Computed values

strontium nickelate (SrNiO$_{3}$) (P6$_{3}$mc)
functional: r2SCAN meta-GGA
remark: signs depend on the cell's orientation
nonlinear optical coefficient d$_{31}$: -1.62 pm/V
nonlinear optical coefficient d$_{33}$: -1.25 pm/V

Be$_{2}$SnSiAs$_{4}$ (I-4)
functional: r2SCAN meta-GGA
high-frequency dielectric constant ε$_{∞}$: 10.6
ionic dielectric constant ε$_{ion}$: 1.47
index of refraction (n): 3.25
birefringence δ: 0.063
electronic zero-frequency reflectivity R(0): 0.281
α$_{el}$: 29.9 Å³ per formula unit

Ag$_{3}$GeF$_{7}$ (Cm), hole transport
functional: r2SCAN + spin-orbit coupling
remark: The undoped crystal's own electrons and holes change the coefficient by 10 μV/K or more up to 10¹⁹ per cm³ at 900 K, and the second set's often at heavier doping and lower temperature too. Those values hang on the gap, and on giving electrons and holes the same relaxation time. r2SCAN usually makes a gap too narrow. HSE06 gives these bands a gap of 2.51 eV; The holes are so heavy that they may hop rather than move in bands, which the calculation assumes
thermoelectric power at 900 K and a carrier density of 1e+18 cm⁻³: 176 uV/K
thermoelectric power at 900 K and a carrier density of 1e+19 cm⁻³: 604 uV/K
thermoelectric power at 900 K and a carrier density of 1e+20 cm⁻³: 416 uV/K
thermoelectric power at 900 K and a carrier density of 1e+21 cm⁻³: 214 uV/K

CaMnSnO$_{4}$ (Imma)
functional: r2SCAN+U
phonon free energy F$_{ph}$(50 K): 60 meV/atom
phonon free energy F$_{ph}$(100 K): 59 meV/atom
phonon free energy F$_{ph}$(200 K): 49 meV/atom
phonon free energy F$_{ph}$(298 K): 32 meV/atom
phonon free energy F$_{ph}$(600 K): -58 meV/atom
phonon free energy F$_{ph}$(1000 K): -235 meV/atom